Computed values

[r²SCAN] Sr3MgIrO6 (R-3c), (01-12) surface, ending in half a plane of O over half a plane of O, Sr, O, Ir, O, Sr, O, O and SrMg: work function = 4.13 eV
[r²SCAN] monoclinic Cr2Y2Si2C (C2/m), (20-1) surface, Cr termination above Si: work function = 4.35 eV
[r²SCAN] CrMnAs (P4/nmm): mean atomic volume = 16.1 Å³ per atom
[r²SCAN] alpha-V2Cu3O8, (010) surface, half a layer of Cu termination above O: calculated Eg(surface) = 0.41 eV
[r2SCAN+rVV10] tetragonal Hg4MgS5 (I-4m2), (100) surface, Hg4MgS5 termination above Hg4MgS5, from the bulk band edges: CBM depth below vacuum = 5.57 eV
[r2SCAN+rVV10 with HSE06 band edges] δ-GeS2 (I41/acd), Cr on Ge's site: (+/0) donor level above the valence band = 0.58 eV, (+/0) donor level below the conduction band = 2.77 eV, (0/−) acceptor level above the valence band = 2.04 eV, (0/−) acceptor level below the conduction band = 1.32 eV, (−/2−) double acceptor level above the valence band = 3.32 eV, (−/2−) double acceptor level below the conduction band = 0.04 eV
[HSE] tetragonal CaSr4O5 (I4/m), lanthanum replacing strontium (remark: further charges may be stable): (+/0) donor level above the valence band = 4.87 eV, (+/0) donor level below the conduction band = 0.02 eV
[HSE] bixbyite In2O3, carbon replacing oxygen neighboring aluminum replacing indium: complex binding energy for (Al_In–C_O)²⁺ from Al_In⁰ + C_O²⁺ (> 0 is attractive) = 0.87 eV
[HSE] orthorhombic GaDy3S6 (Cmc2_1), (010) surface, 2 S termination above S, from the bulk band edges (remark: 4f levels left out): CBM depth below vacuum = 4.53 eV
[r2SCAN with HSE06 band edges] orthorhombic CuLa3O2S3 (Pnma), nitrogen replacing sulfur, 4c site (0.09, 0.25, 0.43): (0/−) acceptor level above the valence band = 0.53 eV, (0/−) acceptor level below the conduction band = 1.29 eV
[r²SCAN] L21 AlFeCo2, isolated Zn solute atom (remark: it replaces Al; with a chemical potential of -1.12 eV for the replaced atom): solution energy referenced to the solute's elemental chemical potential = 0.32 eV
[r²SCAN] orthorhombic Zn2Nd (Imma), (011) surface, NdZn termination above Zn: average surface stress (fxx + fyy)/2 (positive in tension) = 1.1 N/m
[r²SCAN] olivine Mn2GeS4, (010) surface, half a layer of Mn termination above S: surface energy per unit area = 0.65 J m-2
[r²SCAN] hexagonal Cr6MgP4 (P-6m2), (10-10) surface, half a layer of Mg termination above Cr: work function = 3.68 eV
[r2SCAN with HSE06 band edges] rhombohedral BaSiF6 (R-3m), fluorine monovacancy: (+/0) donor level above the valence band = 6.66 eV, (+/0) donor level below the conduction band = 3.50 eV, (0/−) acceptor level above the valence band = 7.47 eV, (0/−) acceptor level below the conduction band = 2.69 eV
[r2SCAN with HSE06 band edges] cubic SnTe3O8 (Ia-3), oxygen monovacancy, 16c site at fractional coordinates (0.17, 0.17, 0.17), growth optimized for forming this defect (remark: further charges may be stable): defect formation energy at mid-gap = 0.80 eV